Calculated properties

| crystal | system | method | remark | result |
|---|---|---|---|---|
| bare W(110) | reaction Ru(EtCp)2 → C14H17Ru* + H* (by C-H scission; Ru(EtCp)2 = bis(ethylcyclopentadienyl)ruthenium) at a full inhibitor layer of butanethiol (bound by BuSH → C4H9* + S* + ½ H2; 2.7 per nm²), less one molecule per cell,, 1.48 nm² cell | optB88-vdW//r2SCAN+rVV10 | not checked against measurements; a spectator ligand has slipped on or left its metal; no path to this product was searched | E(adsorbed products) − E(separated reactants) -1.86 eV |
| H$_{2}$_ad → 2 H_ad on Ir(111) with a preadsorbed Zn layer of 15.5 atoms nm⁻² | 1.03 nm² cell | r2SCAN+rVV10//rev-vdW-DF2 | not checked against measurements | surface reaction energy ΔE, each adsorbate in its own cell 0.59 eV |